Y2PdGe (P21/m), (010) surface, 12.8 Å film by optB88-vdW → workfunction 3.5 eV
CrIr (P4/mmm), (101) surface, 10.7 Å film by r²SCAN (remark: doubtful) → workfunction 4.7 eV